First-principles data

Task: estimate the r²SCAN+SOC result for the Al_Zn defect (next to 10 Zn) in MgHfZn11 (P-1, No. 2) (site fraction 1/22) (remark: doubtful: it includes the strain energy of another functional's geometry).
Answer: substitutional energy 0.1 eV

Q: What does SOGGA give for Ti substituting for Sc in ScCuZnAl (F-43m) (1 in 8) (remark: doubtful: it includes the strain energy of another functional's geometry)?
A: The substitutional energy is 0.7 eV.